amorphous oxide with a metal composition of In:Ga:Zn = 1:1:2, In atom (bonded to 6 O at 2.07 to 2.41 Å), pristine, quenched model 3 by r2SCAN meta-GGA (remark: such values missed their lab check, which had only other elements; a learned potential made the glass) -> ¹¹⁵In quadrupolar coupling constant C_Q 299 MHz, EFG asymmetry parameter η 0.37
amorphous oxide with a metal composition of In:Ga:Zn = 2:1:1, In atom (bonded to 6 O; to 5 O without the defect; 3.72 Å from the defect) at an O vacancy (charge +2; the missing O was bonded to 1 In, 1 Ga and 1 Zn; nearest metals Ga at 2.1 Å, Zn at 2.1 Å, In at 2.3 Å, In at 3.7 Å and In at 3.8 Å) by HSE06 on r2SCAN geometries (remark: such values missed their lab check, which had only other elements; a learned potential made the glass) -> ¹¹⁵In quadrupolar coupling constant C_Q -245 MHz
amorphous-phase In2O3, In atom (bonded to 6 O; 3.34 Å from the defect) at interstitial H (charge -1; as a hydroxyl; nearest metals In at 2.6 Å, In at 2.7 Å, In at 2.8 Å, In at 2.9 Å and In at 2.9 Å) by HSE06 on r2SCAN geometries (remark: such values missed their lab check, which had only other elements; a learned potential made the glass; it may ionize in a larger cell; metals trap two of the electrons, and in HSE06 such forms are almost never as stable as charge +1; includes a lasting rearrangement of the glass) -> ¹¹⁵In quadrupolar coupling constant C_Q -145 MHz
amorphous InGaZnO4 with a low mass density of 5.53 g cm⁻³, In atom (bonded to 5 O; 3.84 Å from the defect) at an O vacancy (charge +2; the missing O was bonded to 3 In; nearest metals In at 2.3 Å, In at 2.4 Å, In at 3.0 Å, Ga at 3.5 Å and In at 3.6 Å) by r2SCAN meta-GGA (remark: such values missed their lab check, which had only other elements; a learned potential made the glass; includes a lasting rearrangement of the glass) -> ¹¹⁵In quadrupolar coupling constant C_Q 175 MHz, EFG asymmetry parameter η 0.81
amorphous In-Ga-Zn oxide (In:Ga:Zn = 1:3:2), In atom (bonded to 6 O; 2.68 Å from the defect) at an O vacancy holding two H (charge 0; as two H on metals; the missing O was bonded to 2 Ga and 1 Zn; nearest metals Ga at 1.7 Å, Zn at 2.0 Å, Ga at 2.0 Å, Ga at 3.1 Å and In at 3.4 Å) by LAK on r2SCAN geometries (remark: such values missed their lab check, which had only other elements; a learned potential made the glass) -> ¹¹⁵In quadrupolar coupling constant C_Q 319 MHz
In-Ga-O in the amorphous phase (In:Ga at. ratio 3:1), In atom (bonded to 5 O; to 6 O without the defect; 2.69 Å from the defect) at an O vacancy holding two H (charge +2; as one H on metal and a hydroxyl; the missing O was bonded to 2 In and 2 Ga; nearest metals Ga at 2.0 Å, In at 2.2 Å, Ga at 2.2 Å, In at 2.7 Å and Ga at 3.4 Å) by HSE06 on r2SCAN geometries (remark: such values missed their lab check, which had only other elements; a learned potential made the glass; the sign means little, as η is near 1) -> ¹¹⁵In quadrupolar coupling constant C_Q 271 MHz
amorphous oxide with a metal composition of In:Ga:Zn = 3:1:1, In atom (bonded to 5 O; 2.95 Å from the defect) at interstitial H (charge -1; as a hydroxyl; nearest metals In at 2.4 Å, In at 2.5 Å, In at 2.9 Å, Ga at 2.9 Å and Ga at 3.3 Å) by LAK on r2SCAN geometries (remark: such values missed their lab check, which had only other elements; a learned potential made the glass; metals trap two of the electrons, and in HSE06 such forms are almost never as stable as charge +1) -> ¹¹⁵In quadrupolar coupling constant C_Q 159 MHz
amorphous oxide with a metal composition of In:Ga:Zn = 10:1:1, In atom (bonded to 6 O; 2.52 Å from the defect) at an O vacancy holding two H (charge +2; as one H on metal and a hydroxyl; the missing O was bonded to 4 In; nearest metals In at 2.1 Å, In at 2.2 Å, In at 2.3 Å, In at 2.3 Å and In at 3.4 Å) by HSE06 on r2SCAN geometries (remark: such values missed their lab check, which had only other elements; a learned potential made the glass) -> ¹¹⁵In quadrupolar coupling constant C_Q 285 MHz
amorphous In-Ga-Zn oxide (In:Ga:Zn = 1:2:1), In atom (bonded to 6 O; 4.00 Å from the defect) at an O vacancy holding one H (charge -1; as H on metal; the missing O was bonded to 1 In and 2 Ga; nearest metals In at 1.6 Å, Ga at 1.7 Å, Ga at 2.0 Å, Zn at 3.4 Å and In at 3.8 Å) by r2SCAN meta-GGA (remark: such values missed their lab check, which had only other elements; a learned potential made the glass; metals trap two of the electrons, and in HSE06 such forms are almost never as stable as charge +1; the sign means little, as η is near 1) -> ¹¹⁵In quadrupolar coupling constant C_Q 101 MHz, EFG asymmetry parameter η 0.99
amorphous In-Zn oxide (In:Zn = 5:1), In atom (bonded to 5 O; to 6 O without the defect; 3.93 Å from the defect) at interstitial H (charge -1; as a hydroxyl; nearest metals In at 2.5 Å, In at 2.6 Å, In at 2.6 Å, In at 2.7 Å and In at 3.0 Å) by HSE06 on r2SCAN geometries (remark: such values missed their lab check, which had only other elements; a learned potential made the glass; it may ionize in a larger cell; metals trap two of the electrons, and in HSE06 such forms are almost never as stable as charge +1; includes a lasting rearrangement of the glass) -> ¹¹⁵In quadrupolar coupling constant C_Q 273 MHz
amorphous oxide with a metal composition of In:Ga:Zn = 1:1:4, In atom (bonded to 6 O; 3.29 Å from the defect) at interstitial H (charge -1; as H on metal; nearest metals In at 1.8 Å, Ga at 2.4 Å, Zn at 2.6 Å, Zn at 2.7 Å and Ga at 3.3 Å) by r2SCAN meta-GGA (remark: such values missed their lab check, which had only other elements; a learned potential made the glass; usually not the lowest form at this charge) -> ¹¹⁵In quadrupolar coupling constant C_Q 199 MHz, EFG asymmetry parameter η 0.18
amorphous oxide with a metal composition of In:Ga:Zn = 4:2:3, In atom (neighbours O at 2.12, 2.12, 2.22, 2.23 and 2.41 Å; H at 1.78 Å; nearest metal Ga at 3.33 Å; 1.78 Å from the defect) at an O vacancy holding two H (charge 0; as two H on metals; the missing O was bonded to 3 In; nearest metals In at 2.0 Å, In at 2.2 Å, In at 2.3 Å, Ga at 3.0 Å and Zn at 3.1 Å) by LAK on r2SCAN geometries (remark: such values missed their lab check, which had only other elements; a learned potential made the glass) -> ¹¹⁵In quadrupolar coupling constant C_Q 277 MHz, EFG asymmetry parameter η 0.85
amorphous In-Ga-Zn oxide (In:Ga:Zn = 2:1:2), In atom (bonded to 6 O; 3.73 Å from the defect) at an O vacancy holding two H (charge 0; as two H on metals; the missing O was bonded to 2 In and 2 Zn; nearest metals In at 2.2 Å, In at 2.2 Å, Zn at 2.6 Å, Zn at 3.1 Å and In at 3.7 Å) by r2SCAN meta-GGA (remark: such values missed their lab check, which had only other elements; a learned potential made the glass) -> ¹¹⁵In quadrupolar coupling constant C_Q -348 MHz, EFG asymmetry parameter η 0.79
amorphous In-Ga oxide (In:Ga = 2:1), In atom (with a share of the trapped electrons; neighbours O at 2.10, 2.18 and 2.40 Å; H at 2.11 Å; nearest metal In at 2.82 Å; 1.4 Å from the defect) at an O vacancy holding one H (charge -1; as H on metal; the missing O was bonded to 2 In and 1 Ga; nearest metals In at 1.4 Å, In at 1.9 Å, Ga at 2.2 Å, In at 3.4 Å and In at 3.4 Å) by HSE06 on r2SCAN geometries (remark: such values missed their lab check, which had only other elements; a learned potential made the glass; metals trap two of the electrons, and in HSE06 such forms are almost never as stable as charge +1) -> ¹¹⁵In quadrupolar coupling constant C_Q -370 MHz, EFG asymmetry parameter η 0.52
In-Zn-O in the amorphous phase (In:Zn at. ratio 1:1), In atom (bonded to 5 O at 2.01 to 2.36 Å), pristine, quenched model 4 by r2SCAN with semicore states (remark: such values missed their lab check, which had only other elements; a learned potential made the glass) -> ¹¹⁵In quadrupolar coupling constant C_Q -434 MHz
amorphous In-Ga oxide (In:Ga = 1:1), In atom (neighbours O at 2.09, 2.14, 2.14, 2.18 and 2.24 Å; nearest metal In at 3.05 Å; 2.13 Å from the defect) at an O vacancy (charge +2; the missing O was bonded to 2 In and 1 Ga; nearest metals In at 2.1 Å, Ga at 2.5 Å, In at 2.6 Å, In at 3.2 Å and In at 3.3 Å) by LAK on r2SCAN geometries (remark: such values missed their lab check, which had only other elements; a learned potential made the glass; includes a lasting rearrangement of the glass) -> ¹¹⁵In quadrupolar coupling constant C_Q 237 MHz, EFG asymmetry parameter η 0.20
amorphous oxide with a metal composition of In:Ga:Zn = 5:1:3, In atom (bonded to 6 O at 2.11 to 2.35 Å) (the 2nd highest in coupling of 3 such), pristine, quenched model 1 by r2SCAN meta-GGA (remark: such values missed their lab check, which had only other elements; a learned potential made the glass) -> ¹¹⁵In quadrupolar coupling constant C_Q 132 MHz, EFG asymmetry parameter η 0.51
amorphous oxide with a metal composition of In:Ga:Zn = 3:2:1, In atom (bonded to 5 O; 2.56 Å from the defect) at an O vacancy holding one H (charge +1; as H on metal; the missing O was bonded to 2 In and 2 Ga; nearest metals In at 2.0 Å, Ga at 2.3 Å, In at 2.3 Å, Ga at 2.4 Å and In at 2.9 Å) by HSE06 on r2SCAN geometries (remark: such values missed their lab check, which had only other elements; a learned potential made the glass) -> ¹¹⁵In quadrupolar coupling constant C_Q 74 MHz
amorphous oxide with a metal composition of In:Ga:Zn = 3:1:2, In atom (bonded to 5 O and 1 H; to 6 O without the defect; 2.08 Å from the defect) at an O vacancy holding one H (charge -1; as H on metal; the missing O was bonded to 3 In and 1 Zn; nearest metals In at 1.7 Å, In at 2.1 Å, In at 2.5 Å, In at 2.7 Å and Zn at 3.7 Å) by LAK on r2SCAN geometries (remark: such values missed their lab check, which had only other elements; a learned potential made the glass; it may ionize in a larger cell; metals trap two of the electrons, and in HSE06 such forms are almost never as stable as charge +1) -> ¹¹⁵In quadrupolar coupling constant C_Q -174 MHz
In-Zn-O in the amorphous phase (In:Zn at. ratio 1:3), In atom (bonded to 6 O; 2.59 Å from the defect) at an O vacancy (charge +2; the missing O was bonded to 3 In and 1 Zn; nearest metals In at 2.0 Å, In at 2.2 Å, In at 2.6 Å, Zn at 2.8 Å and Zn at 2.9 Å) by LAK on r2SCAN geometries (remark: such values missed their lab check, which had only other elements; a learned potential made the glass; includes a lasting rearrangement of the glass; the sign means little, as η is near 1) -> ¹¹⁵In quadrupolar coupling constant C_Q 132 MHz
amorphous oxide with a metal composition of In:Ga:Zn = 4:1:1, In atom (bonded to 5 O; 3.90 Å from the defect) at an O vacancy (charge +2; the missing O was bonded to 3 In and 1 Zn; nearest metals In at 2.4 Å, In at 2.6 Å, Zn at 2.6 Å, In at 2.7 Å and In at 3.3 Å) by HSE06 on r2SCAN geometries (remark: such values missed their lab check, which had only other elements; a learned potential made the glass; the sign means little, as η is near 1) -> ¹¹⁵In quadrupolar coupling constant C_Q -152 MHz
In-Ga-O in the amorphous phase (In:Ga at. ratio 1:2), In atom (bonded to 6 O at 2.05 to 2.41 Å), pristine, quenched model 1 by r2SCAN meta-GGA (remark: such values missed their lab check, which had only other elements; a learned potential made the glass) -> ¹¹⁵In quadrupolar coupling constant C_Q -328 MHz, EFG asymmetry parameter η 0.25
amorphous In-Ga-Zn oxide (In:Ga:Zn = 2:2:1), In atom (bonded to 5 O and 1 H; to 5 O without the defect; 1.90 Å from the defect) at interstitial H (charge -1; as H on metal; nearest metals In at 1.8 Å, In at 1.9 Å, Ga at 2.7 Å, Ga at 3.2 Å and In at 3.4 Å) by LAK on r2SCAN geometries (remark: such values missed their lab check, which had only other elements; a learned potential made the glass; usually not the lowest form at this charge) -> ¹¹⁵In quadrupolar coupling constant C_Q 192 MHz